We ran PBE on a (110) slab of Li2SiO3 (lithium metasilicate) (space group Cmc2_1) (slab thickness = 13.7 Å) and found that its electron affinity is 2.38 eV.